Calculated properties

Compound	Symmetry	Case	Functional	Remark	Result
initial complex of Al(CH3)3 with AlI3 on the gas-phase ligand-exchange pathway to Al(CH3)2I + Al(CH3)I2	-	singlet	PW6B95-D3(BJ)//ωB97X-D3(BJ)	not checked against measurements	enthalpy at 298 K relative to the separated reactants -42.7 kJ/mol
rough (110) surface of CsCl-type NiAl with 0.5 ML of self-adatoms on random lattice sites	-	mean of 2 samples, 93 Å² surface cell	LAK + Boltzmann transport	the same calculation in r2SCAN missed its lab check on pure metals	diffuseness 1 - p of electron scattering (share of drift momentum lost, 0 if specular) 0.773; added resistivity times thickness per surface of a thick film (averaged over current directions) 10.75 μΩ cm nm; added resistivity times thickness per surface of a thick film (current along [001]) 7.98 μΩ cm nm; added resistivity times thickness per surface of a thick film (current along [1-10]) 13.53 μΩ cm nm
reaction Zr(CH3NCH2)(N(CH3)2)* → Zr(N(CH3)2)* + CH3NCH2* on Si-terminated ZrSi2(021) (axes c < a < b)	-	-	rev-vdW-DF2	the saddle has no imaginary mode on a rigid slab	Zr-N distance in the transition state (breaking bond) 3.03 Å; net Bader charge on the adsorbate in the transition state -0.09 e; zero-point correction to the forward barrier -0.01 eV
CuAl2	I4/mcm	Pt on Cu's site	r²SCAN	-	Bader charge of Pt -3.89 e; magnetic moment of Pt 0.0 μB; relaxation volume 5.7 Å³; shortest Pt-Cu distance 2.50 Å; shortest Pt-Al distance 2.58 Å
bixbyite indium oxide	Ia-3, No. 206	V_In–F_O, charge -1, spin 1/2, on the In site with 6 O at a mean 2.19 Å, about C1 symmetry, nucleus: O with 3 In at 2.17 to 2.28 Å, with the most spin	DD-PBE0 on HSE06 geometries	this charge is never the stable one	isotropic ¹⁷O hyperfine coupling a -49.9 MHz; axial ¹⁷O hyperfine coupling b (A∥ = a + 2b) -131 MHz; quadrupole coupling eQVzz/h of ¹⁷O -13.4 MHz; net spin on the atom (in its Voronoi cell) 0.897 electrons
monoclinic HfO2(-111) hydroxylated to 2.3 bridged and 2.3 terminal OH groups/nm²	-	O atom (bonded to 2 H, and to Hf of the surface; donating an H bond to O) of intact adsorbed H2O, coverage 0.76 per nm²	HSE06 ΔSCF on r2SCAN+rVV10 geometries	not checked against measurements	core-level O 1s binding-energy shift (relative to O bonded to 2 H in gaseous H2O) -1.43 eV
clean W(110)	-	reaction Si(OH)(OtBu)3 → Si(OtBu)3* + OH* (Si(OH)(OtBu)3 = tris(tert-butoxy)(hydroxy)silane), 1.13 nm² cell	optB88-vdW//r2SCAN+rVV10	r2SCAN+rVV10 missed its lab check on barriers; crowded by its periodic images; the adsorbed molecule has a nearly broken bond; the saddle may be that of another motion	activation barrier (from the adsorbed state) 0.03 eV
reaction Rh(acac)(cod)* → Rh(cod)* + acac* on Rh(111)	-	acac: acetylacetonate, cod: 1,5-cyclooctadiene	harmonic transition-state theory on r2SCAN+rVV10//rev-vdW-DF2	the same calculation in rev-vdW-DF2 missed its lab check on barriers; the slab's lower magnetic state isn't used	log10 of the forward rate constant in s⁻¹ (200 °C) 8.7; log10 of the forward rate constant in s⁻¹ (300 °C) 9.6; log10 of the forward rate constant in s⁻¹ (400 °C) 10.3; log10 of the backward rate constant in s⁻¹ (300 °C, per site at unit coverages) 9.3; log10 of the reaction probability per collision from the gas (300 °C) 0.0
InGaZnO4 in a low-density amorphous state at 4.75 g/cm³	-	O atom (bonded to 2 Ga and 1 Zn at 1.83 to 2.03 Å), defect-free, quenched sample 2	r2SCAN with semicore states	such values missed their lab check; a learned potential made the glass	quadrupole coupling C_Q of ¹⁷O 5.41 MHz
surface decomposition of Ta(CH3)3Cl2* to Ta(CH3)3Cl* + Cl* on the Si termination of TaSi2(10-12)	-	-	harmonic transition-state theory on rev-vdW-DF2	this method missed its lab check on barriers	log10 of the forward rate constant in s⁻¹ (200 °C) 10.6; log10 of the forward rate constant in s⁻¹ (300 °C) 11.0; log10 of the forward rate constant in s⁻¹ (400 °C) 11.3; log10 of the backward rate constant in s⁻¹ (300 °C, per site at unit coverages) 7.4; log10 of the reaction probability per collision from the gas (300 °C) -0.5
m-HfO2 (P21/c) with Ce on 6.25% of cation sites, dopants filling adjacent cation planes in turn normal to the polar-phase b axis	-	stress-free, Hf30Ce2O64 cell	HSE06 on r2SCAN+rVV10 geometries	not checked against measurements	energy relative to the polar Pca21 phase -55.1 meV per formula unit
single manganese adatom on suspended monolayer PtSe2 (1T polytype) without defects	-	at its deepest site	r2SCAN+rVV10	-	net spin moment 5 μB
ruthenium (Ru)	P63/mmc, No. 194	substrate-free layer, 0.64 nm thick, parallel to the (0001) plane, 3 atomic layers, with 7.9 H atoms/nm² adsorbed in an ordered layer on the top face, 300 K, current along [11-20]	r²SCAN	not checked against measurements	ballistic conductance per width (Fermi level shifted by -0.2 eV) 10.6 G₀/nm; ballistic conductance per width (Fermi level shifted by -0.1 eV) 11.2 G₀/nm; ballistic conductance per width (Fermi level shifted by +0.1 eV) 12.0 G₀/nm; ballistic conductance per width (Fermi level shifted by +0.2 eV) 12.4 G₀/nm
β-silicon nitride	-	Pd_Si defect, net spin 2 μB at charge -2 and 1 μB at charge -3	r²SCAN	one vibration describes it poorly; such values missed their lab check	Huang Rhys factor (charge -2, from the geometry of charge -3) 59; effective phonon energy (charge -2, along the -2/-3 configuration coordinate) 24 meV; Huang Rhys factor (charge -3, from the geometry of charge -2) 25; effective phonon energy (charge -3, along the -2/-3 configuration coordinate) 30 meV; emission width at 0 K (electron capture at charge -2) 0.40 eV; emission width at 0 K (hole capture at charge -3) 0.47 eV
aluminum (Al)	Fm-3m, No. 225	Ru_Al-N_i pair, 108-site supercell, 2.13 Å apart, sharing no host neighbours, N beside 3 Al	RPBE on rescaled r2SCAN geometries	not checked against measurements; takes r2SCAN's k-mesh correction, which is too large for this functional	binding energy (positive if they attract) -0.735 eV
Si(100)-(2×1), with one H on each dimer atom	-	reaction Si-H* + Mo(PhEt)2 → Si-Mo(PhEt)(PhEt·H)* (Mo(PhEt)2 = bis(ethylbenzene)molybdenum), 1.18 nm² cell, gas at 10 Pa	transition-state theory on rev-vdW-DF2//r2SCAN+rVV10	this method missed its lab check on sticking probabilities; a lower path may exist; a structure isn't fully relaxed; an electron probably moves on adsorption; crowded by its periodic images; the product can fall back, so it assumes a further step that takes 1 s; the saddle may be that of another motion	log10 of the net rate per site in s⁻¹, ignoring competing reactions (150 °C) -17.6; log10 of the net rate per site in s⁻¹, ignoring competing reactions (250 °C) -17.1; log10 of the net rate per site in s⁻¹, ignoring competing reactions (350 °C) -16.8; log10 of the net rate per site in s⁻¹, ignoring competing reactions (450 °C) -16.5
the gas-phase reaction Ru(EtCp)(dmpd) + H2O → Ru(dmpd)(OH) + EtCpH	-	dmpd: 2,4-dimethylpentadienyl	PBE0-D3(BJ)	not checked against measurements; the saddle lies below the separated products; the barrier from the reactants' complex may be much higher	activation enthalpy at 298 K (one step, from separated reactants) 163.2 kJ/mol; activation entropy at 298 K and 1 bar (one step, from separated reactants) -153 J/(mol K)
gas-phase reaction SiMe3(NHiPr) → SiMe3(NH2) + propene	-	-	CCSD(T)//PBE0-D3(BJ)	not checked against measurements	activation enthalpy at 298 K (one step) 288.8 kJ/mol
a-In–Ga–Zn–O with cation ratio In:Ga:Zn = 1:1:2	-	O atom (bonded to 1 Ga and 3 Zn; 3.65 Å from the defect) at an O vacancy holding two H (charge +2; as one H on metal and a hydroxyl; the missing O was bonded to 2 In and 2 Zn; nearest metals In at 2.0 Å, Zn at 2.5 Å, In at 2.8 Å, Zn at 3.1 Å and Zn at 3.5 Å)	r²SCAN	such values missed their lab check; a learned potential made the glass	quadrupole coupling C_Q of ¹⁷O -3.63 MHz; field-gradient asymmetry η 0.39
calcium-doped HfO2, monoclinic P21/c polymorph, 6.25% cation-site substitution, 3.12% of O sites vacant as compensation	-	stress-free, one quasi-random Hf30Ca2O62 cell	r2SCAN+rVV10	-	monoclinic angle 99.1 degrees; volume per cation site 34.66 Å³
zinc-blende aluminum arsenide	-	H_i defect, charge -1, atom: As with 4 Al at 2.41 to 2.44 Å, 2.8 Å from the defect	r2SCAN ΔSCF	such values missed their lab check	core-level As 3d binding-energy shift (relative to the perfect crystal) -0.59 eV; initial-state part of the As 3d shift (relative to the perfect crystal) -0.57 eV; final-state (screening) part of the As 3d shift (relative to the perfect crystal) -0.02 eV
gaseous [ZnCl(OiPr)]2	-	-	PBE0-D3(BJ)	-	Zn-Cl distance (centre to ligand) 2.102 Å; shortest Zn-O distance (centre to ligand) 1.914 Å; longest Zn-O distance (centre to ligand) 1.926 Å; intrinsic atomic orbital charge on the central Zn 1.43 e; Bader charge on the central Zn 1.23 e; distance between the two central atoms 2.872 Å
wurtzite-structure AlN with 16.7% of its cation sites occupied by In	-	stress-free, one quasi-random Al40In8N48 cell, uniform polarization reversal through the layered hexagonal structure	r2SCAN+rVV10	-	volume per cation site (at the transition state) 21.10 Å³; c/a ratio (at the transition state) 1.290; computed band gap (at the transition state) 2.72 eV
bare Ir(111)	-	O atom (bonded to C, and to Ir of the surface) of intact adsorbed CoCp(CO)2, coverage 0.98 per nm²	PBEsol ΔSCF on r2SCAN+rVV10 geometries	its lab check passed, but had no case like this; partly dissociated, with a bond stretched by over 18%; at best metastable, as a reacted form is lower	core-level O 1s binding energy (from the Fermi level, calibrated to one measured line) 530.61 eV